1. α-cristobalite AlPO₄: HSE06 calculated minimum direct energy gap 7.46 eV, calculated band gap with SOC 7.46 eV; vs lab value: AlPO4 (phase not stated): optical gap 8.1 eV